Computed values

According to r²SCAN, magnesia(311) in #225 (16.4 Å slab, with a stepped cut in a cell of 5.14 × 5.93 Å at 107°, for the outermost Mg atom) (remark: may depend on the slab's thickness) has a Bader charge of 1.63 e and a shortest Mg-O interatomic distance of 1.866 Å.
According to HSE06 on r2SCAN geometries, a Ga atom (bonded to 4 O at 1.86 to 1.94 Å) in reduced-density amorphous InGaZnO$_{4}$ (ρ = 5.24 g cm⁻³) (sample 2, generated by quenching, no defect introduced) (remark: such values missed their lab check; a learned potential made the glass) has a quadrupole interaction constant C_Q of the ⁷¹Ga nucleus of 20.8 MHz.
According to transition-state theory on r2SCAN+rVV10, the Ru monomer on Mo(110) with a quarter of the first-layer atoms replaced by Sn (remark: not checked against measurements; the added element's arrangement is assumed; the prefactor is assumed, and may be tenfold off) has an exchange rate per path with a surface atom at 25 °C of 0.0056 s⁻¹, an exchange rate per path with a surface atom at 100 °C of 4.2 s⁻¹, an exchange rate per path with a surface atom at 250 °C of 8000 s⁻¹ and an exchange rate per path with a surface atom at 400 °C of 520000 s⁻¹.
According to r²SCAN, $\mathrm{Ir_{Hf}}$ in monoclinic hafnium dioxide (total magnetic moment 3 μB for q = +2 and 2 μB for q = +1, metastable configuration at q = +1) (remark: the spin is unsure; such values missed their lab check) has a photoluminescence linewidth at 0 K for recombination of a conduction-band electron with the defect in charge state +2 of 0.46 eV.
At the r2SCAN+rVV10 level, a surface O atom (bonded to H and Si, and to Y of the adsorbate; 0.1 Å above the adsorbate-free surface's top heavy atom) beside intact adsorbed YCp3 on α-cristobalite SiO2(101) with 4.9 single silanols per nm² (coverage 0.61 per nm²) shows a d_O-H of 0.97 Å, a d_O-Si of 1.64 Å and an interatomic distance of the O-Y bond (substrate to adsorbate) of 2.48 Å.
According to rev-vdW-DF2//r2SCAN+rVV10, the reaction N-MoCl4* + NH3 → N-MoCl3(NH2)* + HCl (co-reactant's ligand exchange; following N-H* + MoCl5 → N-MoCl4* + HCl; the grafted Mo is bonded to one N of the surface; one surface proton has also moved) on β-Si$_{3}$N$_{4}$(0001) surface with 6.0 NH$_{2}$/nm² and 6.0 NH/nm² (lateral cell area of 1.50 nm²) (remark: r2SCAN+rVV10 missed its lab check on barriers; other bonds change too) has an E$_{a}$,rev (from adsorbed products) of 0.49 eV and an overall reaction barrier, maximum energy rise from any state to a subsequent state, including product desorption of 1.45 eV.
At the PBEsol on r2SCAN+rVV10 geometries level, a shorted FeCAP made of (001)-oriented Pca21 Hf$_{0.5}$Zr$_{0.5}$O$_{2}$ and Mo(110) electrodes (8 cation layers thick, ordered alloy, bcc Mo strained to match the film, abrupt interfaces, single domain, polarization relative to cubic fluorite, 1/6 extra O per outermost cation at the top interface, P pointing away from that interface) (remark: not checked against measurements; includes any change in the interface's reconstruction) shows a relative formation energy ΔE$_{f}$ (stoichiometric interface as zero, O$_{2}$ reservoir at 0 K, uncorrected) of -3.92 eV per O added.
At the r2SCAN+rVV10 level, Zr(NMe2)4 adsorbed on bare W(110) (molecularly adsorbed at 0.88 per nm²) (remark: at best metastable, as a reacted form is lower in r2SCAN+rVV10) shows a minimum N-W distance between adsorbate N and surface W of 2.27 Å, a largest Zr-N bond length change, adsorbed minus free molecule of 0.155 Å, a largest C-H bond length change, adsorbed minus free molecule of 0.029 Å and a largest C-N bond length change, adsorbed minus free molecule of 0.028 Å.
According to LDA, the perovskite phase of SrSnO$_{3}$ (Pnma phase, (001) film biaxially strained by +1%, pseudocubic setting with a ≤ b) (remark: not checked against measurements) has a lattice constant a of 4.046 Å, a length of lattice vector b of 4.046 Å, a cell length c of 3.972 Å, a formula unit volume V$_{fu}$ of 65.01 Å^3 and an average cation–anion–cation bond angle between linked octahedra of 155.7 degrees.
According to rev-vdW-DF2//r2SCAN+rVV10, ClF3 adsorbed on bare Si(100), with buckled dimers (p(2×2)) (coverage 0.85 per nm², reacted: split into Cl (on Si) and 3 × F (on Si), 3 Cl-F bonds opened) (remark: the same calculation in r2SCAN+rVV10 missed its lab check) has a reactive adsorption energy relative to the gas-phase molecule (negative = exothermic) of -13.99 eV.
At the r²SCAN level, AlN (wurtzite), Ca content 8.33% and Si content 8.33% of cation sites ((0001) growth plane, -2% biaxial strain, disorder represented by a single quasi-random Al$_{40}$Ca$_{4}$Si$_{4}$N$_{48}$ supercell) (remark: the same calculation in r2SCAN+rVV10 missed its lab check) shows a high-frequency dielectric constant perpendicular to the c axis of 4.30 and an ε∞ (E ∥ c) of 4.52.
According to r²SCAN, an O vacancy holding one H in amorphous In2O3 (charge 0, with H bonded to In at 1.92 Å, In at 2.11 Å, and 2.65 Å from the nearest O) (remark: a learned potential made the glass) has a q$_{Bader}$(H) of -0.49 e.
According to PBEsol, a (111) superlattice of perovskite SrTiO3 and SrSnO3 (3 and 1 cation planes in turn, stress-free, space group C2/m, pseudocubic axes a ≤ b ≤ c, single domain at 0 K and fixed strain) (remark: the same calculation in r2SCAN+rVV10 missed its lab check; its symmetry isn't settled; omits the quantum motion that keeps real SrTiO3 non-polar) has an out-of-plane dielectric constant between fields of ±1 MV/cm of 61.9, an induced polarization perpendicular to the layers at E = 1 MV/cm of 5.39 μC/cm2 and an energy stored per unit volume at 1 MV/cm along the layer normal of 2.68 J/cm³.
According to r²SCAN, $\mathrm{Pd_{Zr}}$ in monoclinic zirconium oxide in #14 (charge -2, atom: O with 3 Zr at 2.04 to 2.17 Å, 3.1 Å from the defect) has a ground-state q$_{Bader}$(O) of -1.30 e and a Δq$_{Bader}$(O) relative to the pristine bulk of 0.06 e.
According to r2SCAN+rVV10, the etch step *Al + *NH + HCl(g) + H2O(g) → *Al-Cl + *NH-H + H2O(g) (HCl splitting its H-Cl bond over Al and NH, with H2O as the proton's relay) on AlN(10-10), with one F on each top Al and one H on each top N (0.93 nm² cell) (remark: charges from the smooth valence density) has an AIM atomic charge of the reacting Al at the TS geometry of 2.44 e, an AIM atomic charge of the reacting N at the TS geometry of -1.86 e, an AIM atomic charge of the reacting Cl at the TS geometry of -0.81 e and an AIM atomic charge of the reacting O at the TS geometry of -1.30 e.
According to rev-vdW-DF2, atomic Cl adsorbed on Sc/Si-terminated ScSi(010) (axes c < a < b) (remark: the program warned about an electronic state) has a ΔZPVE on adsorption of 0.02 eV, a net atoms-in-molecules (AIM) charge of the adsorbate of -0.77 e, a work function change upon adsorption at one adsorbate per 1.16 nm² of 0.47 eV and a largest harmonic frequency of the adsorbed species of 205 cm^-1.